LuNiGa2S5 (P3m1, trigonal), double counting: fixed, bands: pbesol, kelvin: 600; PBEsol+DMFT at 600 K with a fixed double counting; magnetic ions' share of the states at the poorer edge of the gap by DMFT, taken as 0 if there is no gap or a wide band sets it 0.00 %
LaCo2Ir2B4 (P-4, tetragonal); r²SCAN; shear modulus 99 GPa; Young's modulus 257 GPa